1. LiZr (Pm3̄m, #221): WC atomic volume 18.4 Å³ per atom
2. Na₆SbBi (P6̄m2, #187): SevenNet-0 (machine-learned potential) atomic volume 30.9 Å³ per atom
3. TaP (tantalum phosphide) (I4₁md, #109), -0.8% uniaxial strain parallel to [100]: rSCAN atomic volume 15.7 Å³ per atom
4. σ-AlTa₂, +0.5% uniaxial strain parallel to [110]: EAM (force field) atomic volume 18.2 Å³ per atom